Computed values

With PBE0-D3(BJ) on r2SCAN+rVV10 geometries, we obtain for the reaction P=O + HF → P(F)-OH of one molecule with one P=O bond in borophosphosilicate glass (BPSG) with 3 B and 2 P atoms per 14 Si atoms (Si28B6P4O75 cell) (averaged over 3 representative bonds) (remark: the same calculation in r2SCAN+rVV10 missed its lab check on reaction energies; the glass is a bond-switching model) an overall reaction energy from the free gas molecule and guest-free glass to the product (negative if downhill) of -0.14 eV.
Calculations on CoH(PF3)4(a) → Co(PF3)4(a) + H(a) on CoAl(110)-Al/Co with RPBE//rev-vdW-DF2 (remark: this method puts whole depositions too far uphill) yield a ΔrE for separately adsorbed species of -0.24 eV.
With RPBE//rev-vdW-DF2, we obtain for the reaction Al(N(CH3)2)(CH3)2* → Al(N(CH3)2)(CH3)* + CH3* on Mo(321) (remark: this method puts whole depositions too far uphill) a ΔrE for separately adsorbed species of -0.67 eV.
Calculations on the reaction MoO2Br2 → MoO2Br* + Br* on clean TiN(100) (1.16 nm² periodic slab model) with r2SCAN+rVV10 (remark: not checked against measurements) yield an energy change of reaction from isolated reactants to adsorbed products of -4.33 eV.
With r2SCAN on r2SCAN+rVV10 geometries, we obtain for the reaction Al-O + HF → Al-F + H-O of one molecule with one Al-O bond in amorphous Zr2Al2O7 network (single typical site, bond length 1.78 Å, target Al coordination: 5 O, leaving O coordination: 2 Al and 1 Zr, angles to the bond at O: 95°, 136°) (remark: the same calculation in r2SCAN+rVV10 missed its lab check on reaction energies; a learned potential made the glass; other bonds change too; the search is unsure in glasses with a metal; the molecule falls apart with no barrier; the attacked bond doesn't fully break; includes a lasting rearrangement of the glass) an overall reaction energy from the free gas molecule and guest-free glass to the product (negative if downhill) of -0.25 eV.
With r2SCAN+rVV10//rev-vdW-DF2, we obtain for HCl(ads) + O(ads) → OH(ads) + Cl(ads) on Si-terminated Mo3Si(110) (remark: not checked against measurements) a ΔrE for separately adsorbed species of -0.98 eV.
Calculations on SiHF3* -> SiF3* + H* on PtSi(011) with Si termination, in the b < a < c setting with RPBE//rev-vdW-DF2 (remark: not checked against measurements) yield a ΔrE for separately adsorbed species of -1.13 eV.
Calculations on the etch step (*N)3Si(NH2) + HF(g) + H2O(g) → (*N)3SiF + H2O(g) + NH3(g) (HF replacing NH2, with H2O as the proton's relay) on amorphous Si3N4 with 4.3 NH2 and 4.3 NH per nm² (at the Si that starts bonded to N at 1.72, N at 1.75, N at 1.77 and N at 1.77 Å, whose 1.72 Å bond breaks, 1.16 nm² cell) with rev-vdW-DF2//r2SCAN+rVV10 (remark: not checked against measurements; its edge-sharing tetrahedra may be unusually reactive; one patch of a glass that a learned potential made; one site of one small amorphous model; the surface is metastable, as it has a lower form) yield an energy of the separated products relative to the separated reactants of -0.98 eV, a reaction energy from separated reactants to adsorbed products of -1.89 eV and a ΔE_des for removal of both gas-phase products of 0.91 eV.
Calculations on the reaction PH3(g) → PH2* + H* (dissociative adsorption; PH2 goes to the Si atom and H to the P atom) at the two atoms of one dimer (bare Si and bare P) on clean Si(001)-(2×1) surface (2.36 nm² simulation cell) with HSE06-D3(BJ)//r2SCAN+rVV10 (remark: not checked against measurements; its electronic state is in doubt) yield a reaction energy from separated reactants to product of -1.57 eV.
Calculations on the reaction RuO4 → RuO4* (between the inhibitors) at a full inhibitor layer of butanoic acid (bound by nPrCOOH → C4H7O2* + ½ H2; 6.1 per nm²), less one molecule per cell, on bare Cu(111) (1.48 nm² cell) with rev-vdW-DF2//r2SCAN+rVV10 (remark: not checked against measurements; the inhibitors move aside, over an unknown barrier) yield an energy change of reaction from isolated reactants to adsorbed products of -1.99 eV.
With r2SCAN+rVV10//rev-vdW-DF2, we obtain for the step in which adsorbed NbF5 and adsorbed SiCl3 react to give adsorbed NbF4 and adsorbed SiCl3F on Si-terminated NbSi2(10-12) (remark: this method puts whole depositions too far uphill) a ΔrE for separately adsorbed species of -0.23 eV.
Calculations on the surface reaction HCl* + O* → OH* + Cl* on the Al/Ni-terminated NiAl(110) surface with rev-vdW-DF2 (remark: not checked against measurements) yield a ΔrE for separately adsorbed species of -0.74 eV.
Calculations on the etch step CHF3(g) → CHF2 (on 1 O and 2 Sr) + F (on 4 Sr and 1 Ti) (CHF3 breaking its C-F bond) on tetragonal SrTiO3(001) (clean, SrO-terminated) (in-plane supercell area: 1.21 nm2) with HSE06-D3(BJ)//r2SCAN+rVV10 (remark: not checked against measurements) yield a reaction energy relative to the separated reactants of -2.97 eV.
With optB88-vdW//r2SCAN+rVV10, we obtain for the reaction HfCp(NMe2)3 → C11H22HfN3* + H* (by C-H scission; HfCp(NMe2)3 = (cyclopentadienyl)tris(dimethylamido)hafnium) at a full inhibitor layer of C6H6 (bound by C6H6 → C6H5* + ½ H2; 2.7 per nm²) on clean (110) facet of W (1.48 nm² periodic slab model) (remark: not checked against measurements; a product has no bond to the surface, and might desorb) an energy change of reaction from isolated reactants to adsorbed products of 0.04 eV.
Calculations on the reaction Ru(tmm)(CO)3 → Ru(tmm)(CO)2* + CO (Ru(tmm)(CO)3 = tricarbonyl(trimethylenemethane)ruthenium) on AlN(0001) with 3/4 ML NH2 and 1/4 ML NH3 on the top-layer Al atoms (1.00 nm² periodic slab model) with HSE06-D3(BJ)//r2SCAN+rVV10 (remark: not checked against measurements; the polar slab has an unscreened field) yield an energy change of reaction from isolated reactants to adsorbed products of 0.50 eV, an energy of the separated products relative to the separated reactants of 0.68 eV and a desorption energy of the gaseous by-product of 0.19 eV.
Calculations on CH3CHCHC(a) → CH3CCHC(a) + H(a) on IrAl(110)-Al/Ir with optB88-vdW//rev-vdW-DF2 (remark: not checked against measurements) yield a ΔrE for separately adsorbed species of 0.13 eV.